{"compound": "InAl3As4", "space_group": "P-4m2", "method": "r²SCAN+D3(BJ)", "calculated widest gap near the Fermi level [eV]": 1.472, "calculated gap between filled and empty levels [eV]": 1.472}
{"compound": "trigonal Pb2 Se1 Sn1 Te2 (11-20)", "space_group": "P3m1, #156", "system": "4.4 Å film", "method": "SCAN", "electron affinity [eV]": 3.54}